Simulation summary

crystal  symmetry  method  result
Ca<sub>2</sub>Pt<sub>7</sub>AlAs<sub>3</sub>(001) surface  I-4m2, No. 119  r2SCAN meta-GGA  surface energy per unit area 1.06 J m-2
ScAsTe  Pnma  r2SCAN+D4  density 6.17 g/cc; energy relative to the most stable decomposition products 30 meV per atom
Au2SnSe3  Cc  r2SCAN+rVV10  computed bandgap energy 0.80 eV
FePd<sub>6</sub>Au  Fm-3m, No. 225  r2SCAN meta-GGA  density 12.34 g/cc; energy relative to the most stable decomposition products 46 meV per atom; atomisation energy per atom 4.17 eV atom⁻¹; DOS(E<sub>F</sub>) 0.81 per eV per atom